Simulation summary

AgSTl [Pnma] by hybrid DFT (HSE06) → calculated band gap Eg 1.1 eV
Ca2AsBr [R-3m] by HSE06+D3 → calculated band gap Eg 2.0 eV